| compound | functional | calculated band-gap energy [eV] |
|---|---|---|
| layered antiperovskite Na₄OI₂ | HSE06 | 3.74 |